DFT results

* GaAl2P2Sb (I-4m2), at 4 GPa: TM calculated smallest direct gap 1.049 eV
* MoW₂Ru₉ (P3̄m1, trigonal): PET-MAD-S 1.6 (machine-learned potential) formation energy 0.0 eV/atom